SiH3 adsorbed on Ru(0001) with an O precoverage of 7.9 nm⁻², 1.02 nm² cell | RPBE//rev-vdW-DF2 (remark: the same calculation in rev-vdW-DF2 missed its lab check on clean surfaces) | formation energy referenced to gas-phase SiH4 and H2: -1.01 eV | coverage-induced change in adsorption energy from the clean surface (positive if weaker): 0.94 eV
Mo(CH2CCH2)Cp(CO)2 adsorbed on Mo(321) | RPBE//rev-vdW-DF2 (remark: the same calculation in rev-vdW-DF2 missed its lab check) | ΔEf [Mo(s), CH4(g), H2O(g), H2(g) reference]: 11.43 eV
interstitial O2 in a-InGaZnO4 (cooling rate 3 K/ps), at a site beside a void where it rests at charge 0 as a triplet O2 molecule, with O bonded to no metal, and O bonded to no metal, Fermi level at the conduction band minimum, against O2 gas | HISS (remark: a learned potential made the glass; not checked against measurements, and a related check on crystals missed; without dispersion; one site in one model; includes a lasting rearrangement of the glass) | formation energy in charge state -1: 0.26 eV | formation energy in charge state -2: -0.27 eV